At the DFT (LDA) level, perovskite CaZrO3 (stress-free, space group Pnma, pseudocubic axes a ≤ b ≤ c, single domain at 0 K and fixed strain) shows a minimum principal static relative permittivity of 27.8, an intermediate principal value of the static permittivity tensor of 28.4 and a maximum principal static relative permittivity of 52.5.

At the DFT (LDA) level, rutile TiO2 with 3 Si for Ti in 8 formula units (one quasi-random cell, stress-free, space group C2/m, the ideal rutile cell's axes a ≤ b, single domain at 0 K and fixed strain) (remark: the same calculation in r2SCAN+rVV10 missed its lab check; functionals give different space groups; undoped rutile TiO2 comes out much too soft) shows a minimum principal static relative permittivity of 29.6, an intermediate principal value of the static permittivity tensor of 39.3 and a maximum principal static relative permittivity of 64.9.